Ga4Te3Se [P3m1]
functional: PET-OMat-S+D3(BJ) (machine-learned potential)
lowest optical phonon frequency at Γ (imaginary shown as negative): 18.39 cm-1

layered NbLiO2, under biaxial strain of +1% in the (0001) plane
functional: PBEsol
lowest optical phonon frequency at Γ (imaginary shown as negative): 68.49 cm-1

zirconium titanium nitride ZrTi6N7 [C2/m]
functional: GFN1-xTB (tight binding)
lowest optical phonon frequency at Γ (imaginary shown as negative): 126.2 cm-1

Sc2O2Se [I-4m2]
functional: SevenNet-0 (machine-learned potential)
lowest optical phonon frequency at Γ (imaginary shown as negative): 66.88 cm-1

BiSbSeTe2, isolated sheet, +2% in-plane biaxial strain
functional: PBE
lowest optical phonon frequency at Γ (imaginary shown as negative): 34.73 cm-1

PtZrS2Se2, isolated sheet, -0.75% in-plane biaxial strain
functional: PBEsol
lowest optical phonon frequency at Γ (imaginary shown as negative): 80.45 cm-1

scandium niobium oxide ScNbO4 [Cmmm], [100] axis strained uniaxially by +0.75%
functional: PBE
lowest optical phonon frequency at Γ (imaginary shown as negative): -141.2 cm-1

Zn6SeS2Te3 [P31m]
functional: PBEsol
lowest optical phonon frequency at Γ (imaginary shown as negative): 47.05 cm-1

RuNi [P4/mmm], +3% shear strain between [001] and [100]
functional: PET-OMAD-S (machine-learned potential)
lowest optical phonon frequency at Γ (imaginary shown as negative): 187.1 cm-1

CO2 [C2]
functional: PBEsol
lowest optical phonon frequency at Γ (imaginary shown as negative): 144.7 cm-1
⟨ε_∞⟩: 2.800

titanium selenide TiSe2, isolated sheet
functional: LDA
lowest optical phonon frequency at Γ (imaginary shown as negative): 136.3 cm-1

indium gallium sulfide InGaS2 [P-3m1]
functional: PBE+D3(BJ)
lowest optical phonon frequency at Γ (imaginary shown as negative): 21.67 cm-1

Sr2NCl [R-3m], +2% biaxial strain in the (0001) plane, other dimensions held
functional: PBEsol
lowest optical phonon frequency at Γ (imaginary shown as negative): 102.4 cm-1
⟨ε_∞⟩: 4.787
direction-averaged n(0): 2.188

magnesium sulfide MgS [P3m1], +2% equibiaxial strain in (0001), other strain components zero
functional: PBE
lowest optical phonon frequency at Γ (imaginary shown as negative): 37.31 cm-1
⟨ε_∞⟩: 4.039
direction-averaged n(0): 2.010
Δn (n_e − n_o): 0.001
experiment: unstrained MgS (Fm-3m): refractive index 2.268 (at 589 nm, 298 K); unstrained MgS (rock-salt, Fm-3m): electronic permittivity 5.11

TiSiN2O [Cc]
functional: SevenNet-0+D3(BJ) (machine-learned potential)
lowest optical phonon frequency at Γ (imaginary shown as negative): 136.2 cm-1

TiSiC2 [P3m1], under biaxial strain of +1% in the (0001) plane
functional: PBEsol
lowest optical phonon frequency at Γ (imaginary shown as negative): 102.3 cm-1
⟨ε_∞⟩: 12.81
direction-averaged n(0): 3.579

OsGe [P213]
functional: LDA
lowest optical phonon frequency at Γ (imaginary shown as negative): 95.20 cm-1

Ir2Pd intermetallic [I4/mmm], under biaxial strain of +1.6% in the (001) plane
functional: PBEsol
lowest optical phonon frequency at Γ (imaginary shown as negative): 129.2 cm-1

SnSi3O8 [Immm]
functional: PBEsol
remark: doubtful: two programs disagree under PBEsol
lowest optical phonon frequency at Γ (imaginary shown as negative): 94.45 cm-1

manganese cobalt aluminum silicide MnCoAlSi [F-43m], [111] axis strained uniaxially by +0.75%
functional: PBE
lowest optical phonon frequency at Γ (imaginary shown as negative): 229.8 cm-1

Ni2PI [R-3m]
functional: MACE-MPA-0 (machine-learned potential)
remark: doubtful: it relaxed to a cell whose proportions differ from the given one's by over 8%
lowest optical phonon frequency at Γ (imaginary shown as negative): -46.94 cm-1

Nb3Ag intermetallic [Pm-3m]
functional: PBE
lowest optical phonon frequency at Γ (imaginary shown as negative): 133.0 cm-1

Pb4CCl4 [I4/mmm]
functional: PET-OMAD-S (machine-learned potential)
lowest optical phonon frequency at Γ (imaginary shown as negative): -118.7 cm-1

Heusler TiFe2Sn [Fm-3m], -2.4% biaxial strain in the (001) plane, other dimensions held
functional: r2SCAN
lowest optical phonon frequency at Γ (imaginary shown as negative): 247.6 cm-1